Computed values

- the reaction AlH3Br* + ScBr2* → AlH2Br* + ScHBr2* on Al/Sc-terminated Al3Sc(111): harmonic transition-state theory on r²SCAN+rVV10//rev-vdW-DF2 (remark: the same calculation in rev-vdW-DF2 missed its lab check on barriers; a lower minimum lies just before the saddle; further bonds break past the saddle) log₁₀(k1/s⁻¹), forward step, per site with θ = 1 for each adsorbed reactant, T = 200 °C 13.0, log₁₀(k1/s⁻¹), forward step, per site with θ = 1 for each adsorbed reactant, T = 300 °C 13.1, log₁₀(k1/s⁻¹), forward step, per site with θ = 1 for each adsorbed reactant, T = 400 °C 13.1
- reaction Ru(acac)2(CO)2* → Ru(acac)(CO)2* + acac* on Ru(0001) precovered with 7.5 H per nm², 1.59 nm² cell, acac: acetylacetonate: harmonic transition-state theory on rev-vdW-DF2 (remark: this method missed its lab check on clean surfaces' barriers; the saddle is mainly another motion than the bond's breaking; may be too fast, as any rise to the separated fragments isn't counted) decadic logarithm of the forward rate coefficient in s⁻¹ at 200 °C 6.5, decadic logarithm of the forward rate coefficient in s⁻¹ at 300 °C 7.8, decadic logarithm of the forward rate coefficient in s⁻¹ at 400 °C 8.6